Compound; Symmetry; Functional; Result
ordered In0.5Ga0.5Se; R3m, No. 160; GW (G₀W₀@r2SCAN); theoretical band gap 1.54 eV
CuFeSb; P4/nmm, No. 129; PBE; "theoretical density 8.26 g/cm^3; E_hull (compound itself excluded from the hull) 48 meV atom⁻¹; cohesion energy 3.67 eV per atom; DOS at the Fermi level 0.36 per eV per atom"
ThPbCl3F3; P-6, No. 174; HSE06; "theoretical minimum direct energy gap 5.56 eV; theoretical density 5.78 g/cm^3; E_hull (compound itself excluded from the hull) 74 meV atom⁻¹"
Al2PdRu; Fm-3m, No. 225; r2SCAN; "theoretical density 8.02 g/cm^3; cohesion energy 5.24 eV per atom; DOS at the Fermi level 0.356 per eV per atom"